Calculated properties

CaAl2C2 (space group P2/m) was studied in WC, where its bulk modulus B_0 equals 100 GPa.
L12 Ni3Mn (space group Pm-3m) was studied in GGA-PBEsol, where its bulk modulus B_0 equals 207 GPa.
In2AlP2As (space group P3m1) was studied in PET-OMat-S (machine-learned potential), where its bulk modulus B_0 equals 60 GPa.
Sc2AlN3 (space group P-3m1) was studied in SevenNet-l3i5 (machine-learned potential), where its bulk modulus B_0 equals 204 GPa.
Within PET-OMat-S (machine-learned potential), Ba2AgAuP2 (space group P-6m2) is found to have a bulk modulus B_0 of 56 GPa.
Within GGA-PBE, Rb2BrI (space group P4/mmm) is found to have a bulk modulus B_0 of 12 GPa.
Within GGA-PBEsol, Ga4SbP3 (space group P-43m) is found to have a bulk modulus B_0 of 74 GPa.
marcasite-type RuAs2 (space group Pnnm) was studied in GGA-PBE, where its bulk modulus B_0 equals 151 GPa.
Ni2AgSn (space group Fm-3m) was studied in GGA-PBEsol, where its bulk modulus B_0 equals 158 GPa.
Within PET-OMat-S (machine-learned potential), CrPdOSe (space group Pm) (remark: doubtful: it relaxed to a cell whose proportions differ from the given one's by over 8%) is found to have a bulk modulus B_0 of 97 GPa.
Within LDA, Al3BN4 (space group P-43m) is found to have a bulk modulus B_0 of 242 GPa.
Within SevenNet-0 (machine-learned potential), rock-salt ScP (space group Fm-3m) is found to have a bulk modulus B_0 of 92 GPa.